Calculated properties

Ba2O4Rh [I41/acd, no. 142]
functional: r²SCAN
Curie temperature: 88 K

Zr5Mn4Pd [P4/mmm]
functional: r²SCAN+SOC
magnetic anisotropy constant: 0.32 MJ/m³
magnetic anisotropy energy: 0.094 meV per magnetic atom

V2CoIr5 [Pbam]
functional: r²SCAN
field gradient's asymmetry (Co): 0.18

NiO4Ta [I41md, no. 109]
functional: r²SCAN+U
rms displacement along one axis at 0 K (Ni): 0.036 Å
rms displacement along one axis at 0 K (Ta): 0.029 Å
rms displacement along one axis at 0 K (O): 0.054 Å

russellite bismuth tungstate, Cl(O), site 4a at 0.07 0.14 0.61, in the growth that favours it most
functional: r²SCAN with HSE06 band edges
formation energy with Fermi level in mid gap: 0.52 eV

Sb2SnTe4 [R-3m, no. 166]
functional: r²SCAN+SOC
remark: The undoped crystal's own electrons and holes change the coefficient by 10 μV/K or more up to 10¹⁸ per cm³ at 300 K, up to 10¹⁹ at 600 K and up to 10²⁰ at 900 K, and the second set's often at heavier doping and lower temperature too. Those values hang on the gap, and on giving electrons and holes the same relaxation time. r2SCAN usually makes a gap too narrow. HSE06 gives these bands a gap of 0.12 eV
undoped Seebeck coefficient (300 K): 25 μV/K
undoped Seebeck coefficient (600 K): 98 μV/K
undoped Seebeck coefficient (900 K): 79 μV/K

AsCuIrO6 [C2/c, no. 15], Mössbauer hyperfine parameters of 193Ir
functional: r²SCAN
quadrupole splitting (Ir): 1.18 mm/s
field gradient Vzz (Ir): 7.20 ×10²¹ V/m²
field gradient's asymmetry (Ir): 0.61

Cd2O3Zn [Imm2, no. 44], Cd(i), in the growth that favours it most
functional: r²SCAN with HSE06 band edges
remark: further charges may be stable
formation energy with Fermi level in mid gap: -0.54 eV

CrGa3Ni12 [P4/mmm, no. 123]
functional: r²SCAN+SOC
orbital moments (spins along c, Cr): 0.005 μB
orbital moments (spins along a, Cr): 0.000 μB

Bi2SSe2 [R3m, no. 160], holes in the valence band
functional: r²SCAN+SOC
remark: The undoped crystal's own electrons and holes change the coefficient by 10 μV/K or more up to 10¹⁸ per cm³ at 300 K, up to 10¹⁹ at 600 K and up to 10²⁰ at 900 K, and the second set's often at heavier doping and lower temperature too. Those values, of which some even have their sign reversed, hang on the gap, and on giving electrons and holes the same relaxation time. r2SCAN usually makes a gap too narrow. HSE06 gives these bands a gap of 0.38 eV
Seebeck coefficient at 900 K (doping 1e+19 per cm³): 40 μV/K

hexagonal molybdenum disulfide (0001)/potassium bismuthide (0001) stack
functional: r²SCAN+rVV10 with HSE06 band edges
remark: this method missed its lab check
conduction offset (film less substrate): 0.34 eV

BaMg2Sn2 [P4/nmm, no. 129]
functional: r²SCAN+SOC
remark: The undoped crystal's own electrons and holes change the coefficient by 10 μV/K or more up to 10²¹ per cm³ at 300 K, up to 10²¹ at 600 K and up to 10²¹ at 900 K, and the second set's often at heavier doping and lower temperature too. Those values, of which some even have their sign reversed, hang on the overlap, and on giving electrons and holes the same relaxation time. r2SCAN can close a real gap. HSE06 gives these bands no gap
undoped Seebeck coefficient (a, 900 K): -1 μV/K
undoped Seebeck coefficient (c, 300 K): 12 μV/K
undoped Seebeck coefficient (c, 600 K): 22 μV/K
undoped Seebeck coefficient (c, 900 K): 28 μV/K

LaPtSb [P3m1, no. 156]
functional: r²SCAN+rVV10
field gradient Vzz (Pt): 38.8 ×10²¹ V/m²
field gradient's asymmetry (Pt): 0.00

SrSnO3 (strontium stannate) [Imma, no. 74], Sn(Sr), in the growth that favours it most
functional: r²SCAN with HSE06 band edges
remark: further charges may be stable; The perfect crystal gains by a distortion that a defect or a carrier set off in another calculation, so it is probably unstable at 0 K, and these numbers are for the undistorted form
formation energy with Fermi level in mid gap: -0.19 eV

AuGaMg4 [R-3m, no. 166]
functional: r²SCAN
field gradient Vzz (Au): -0.26 ×10²¹ V/m²
field gradient's asymmetry (Au): 0.00
quadrupole coupling size (Au): 3.40 MHz
highest NQR line (Au): 1.70 MHz

Y2C electride [R-3m]
functional: optB86b-vdW
net moment: 0.11 μB/atom